Calculated properties

Cl_i in a-In-Zn-O (In:Zn = 1:1), at a site where it rests at charge -1 as a chloride ion, with Cl bonded to Zn at 2.51 Å, In at 2.58 Å, Zn at 2.70 Å, In at 2.80 Å, In at 2.89 Å, Fermi level at the conduction band minimum, against ½Cl2 by DD-PBE0 (remark: a learned potential made the glass; not checked against measurements; one site in one model) -> formation energy (charge -1) -0.90 eV
SiOCH, modeled as methylated amorphous SiO2 with 2.8 Si-CH3 and 1.4 OH per nm², hexafluoroacetylacetone (enol) adsorbed, surface cell area 1.45 nm² by ωB97M-V//r²SCAN+rVV10 (remark: not checked against measurements; one patch of a glass that a learned potential made; the slab may have a lower form) -> molecular adsorption energy (negative if bound) -0.88 eV
pseudomorphic V on fcc Co(111) by r²SCAN+rVV10 -> lower principal misfit strain (positive if stretched) (against its own bcc (110)) -16.7 %, higher principal misfit strain (positive if stretched) (against its own bcc (110)) 2.0 %, biaxial misfit strain (positive if stretched) (against fcc (111) at the same volume per atom) -6.5 %
substitutional O at an inner N site in a freestanding MoSi2N4 monolayer by HSE -> most stable charge with Fermi level in mid gap 1 e, highest stable charge 1 e, lowest stable charge 0.00 e